Formula; Space group; Functional; Real part of the dielectric function at 633 nm; ε″(633 nm)
Sc5NiZn4; P4/mmm, No. 123; r2SCAN; 1.3; 13
V4Ni5Rh4; I4/m; r2SCAN; 1.3; 48